| crystal | symmetry | system | functional | remark | ¹⁷O quadrupolar coupling constant CQ [MHz] | atomic spin population (Voronoi partitioning) [electrons] |
|---|---|---|---|---|---|---|
| m-HfO2 | - | Sc-Ta pair (Sc_Hf–Ta_Hf), charge +1, spin 1/2, about C1 symmetry, nucleus: O with 2 Hf at 2.03 to 2.11 Å and 1 Sc at 2.05 Å, 2.77 Å from the atom with the most spin | r²SCAN on HSE06 geometries | - | 0.94 | 0.058 |
| monoclinic ZrO2 | P21/c | Al-F pair (Al_Zr–F_O), charge +1, spin 1/2, on the O site with 3 Zr at a mean 2.09 Å, about C1 symmetry, nucleus: O with 1 Al at 1.93 Å and 3 Zr at 2.24 to 2.77 Å, 2.38 Å from the atom with the most spin | r²SCAN on HSE06 geometries | a lower, rearranged state exists | -3.43 | 0.219 |